DFT results

* Bi2CdS4 in C2/m: r²SCAN electronic permittivity 9.58, lowest optical vibration 8 cm⁻¹, highest vibration at Γ, with the longitudinal shift 300 cm⁻¹
* Na4Nb3SbO12 in R-3: r²SCAN electronic permittivity 4.88, lowest optical vibration at Γ 21 cm⁻¹, highest vibration at Γ, with the longitudinal shift 910 cm⁻¹, mean frequency of the polar vibrations 24 cm⁻¹
* NaPbP in P6_3mc: r²SCAN electronic permittivity 10.34
* ordered K1.5Na0.5BeF4 in P-3m1: r²SCAN electronic permittivity 1.91
* Mg2ZnP2 in P3m1: r²SCAN electronic permittivity 9.29, lowest optical vibration at Γ 121 cm⁻¹, highest vibration at Γ, with the longitudinal shift 407 cm⁻¹, mean frequency of the polar vibrations 169 cm⁻¹
* Li6Zr4S11 in P-1: r²SCAN electronic permittivity 7.42, lowest optical vibration at Γ 74 cm⁻¹, highest vibration at Γ, with the longitudinal shift 435 cm⁻¹, mean frequency of the polar vibrations 89 cm⁻¹
* TlAlSe2 in I4/mcm: r²SCAN electronic permittivity 7.62
* CsLiZrTe3 in Cmcm: r²SCAN electronic permittivity 9.28, lowest optical vibration 11 cm⁻¹, highest vibration at Γ, with the longitudinal shift 381 cm⁻¹, largest principal refractive index 3.51, largest principal Born charge of Zr 9.24 e
* LaOBr in P4/nmm: r²SCAN electronic permittivity 4.41
* Rb3Ta3O6(BO3)2 in P-62m: r²SCAN electronic permittivity 4.00, lowest optical vibration at Γ 44 cm⁻¹, highest vibration at Γ, with the longitudinal shift 1375 cm⁻¹, mean frequency of the polar vibrations 82 cm⁻¹
* NaLi2GaF6 in R3: r²SCAN electronic permittivity 2.01, lowest optical vibration at Γ 109 cm⁻¹, highest vibration at Γ, with the longitudinal shift 592 cm⁻¹, mean frequency of the polar vibrations 182 cm⁻¹
* InSb(P2O7)2 in Pna2_1: r²SCAN electronic permittivity 2.78
* orthorhombic CaHfO3 in Pnma: r²SCAN electronic permittivity 4.09, lowest optical vibration at Γ 86 cm⁻¹, highest vibration at Γ, with the longitudinal shift 793 cm⁻¹, mean frequency of the polar vibrations 158 cm⁻¹
* Mg2NF in Pmma: r²SCAN electronic permittivity 3.57, lowest optical vibration at Γ 81 cm⁻¹, highest vibration at Γ, with the longitudinal shift 746 cm⁻¹, mean frequency of the polar vibrations 273 cm⁻¹
* Cs2CuPSe4 in C2: r²SCAN electronic permittivity 4.69
* Ca2BN2(N3) in R-3m: r²SCAN electronic permittivity 3.23, lowest optical vibration at Γ 41 cm⁻¹, highest vibration at Γ, with the longitudinal shift 2247 cm⁻¹